According to PBEsol, the band of the C-H stretch of CH2 bonded to C and N (the higher in wavenumber of 2 such; one mode per cell) at the reacting site after the step O-H* + SiMe3(NEt2) → O-SiMe2(NEt2)* + CH4 on (101) surface of α-cristobalite SiO₂ with 4.9 Q³ silanols/nm² (simulation cell of 1.6 nm²) (remark: the product may have lower forms) has a d_avg of the bonds involved in the stretching mode of 1.106 Å.